DFT results

face-centered cubic Pd, neutral hydrogen interstitial defect (H_i), 27-atom supercell by PBEsol => largest host-atom relaxation distance 0.023 angstrom
Ga3AsSb2 in P3m1, neutral gallium self-interstitial (Ga_i), 24-atom supercell by PBEsol => largest host-atom relaxation distance 0.141 angstrom
4H-SiC in P63mc, neutral silicon self-interstitial (Si_i), 32-atom supercell by PBE => largest host-atom relaxation distance 0.198 angstrom
ZrSiTe in P4/nmm, neutral boron interstitial defect (B_i), 24-atom supercell by PBEsol => largest host-atom relaxation distance 0.165 angstrom
BaPtP in P213, neutral oxygen interstitial defect (O_i), 24-atom supercell by PBEsol => largest host-atom relaxation distance 0.119 angstrom
Cu2ScGaO4 in P-3m1, neutral gallium self-interstitial (Ga_i), 32-atom supercell by PBE => largest host-atom relaxation distance 1.694 angstrom
GaAlP2 in R3m, neutral O interstitial, under +4.5% of biaxial strain in the (0001) plane ({111} on the underlying cubic axes), 28-atom cell by PBEsol => largest host-atom relaxation distance 0.466 angstrom
O1-NiO2, neutral fluorine interstitial defect (F_i), 27-atom supercell by PBE+D3(BJ) => largest host-atom relaxation distance 0.229 angstrom
ilmenite-type MgGeO3, neutral hydrogen interstitial defect (H_i), 40-atom supercell by PBEsol => largest host-atom relaxation distance 0.429 angstrom
ZnGeN2 in R3m, neutral oxygen interstitial defect (O_i), -0.8% biaxial strain in the (0001) plane of the ordered structure, 28-atom supercell by PBEsol => largest host-atom relaxation distance 0.566 angstrom
ordered Ta0.25Nb0.75Se2 in P3m1, neutral tantalum self-interstitial (Ta_i), 36-atom supercell by PBE+D3(BJ) => largest host-atom relaxation distance 0.175 angstrom
rock-salt InN in Fm-3m, neutral O interstitial, 32-atom cell by PBEsol => largest host-atom relaxation distance 0.678 angstrom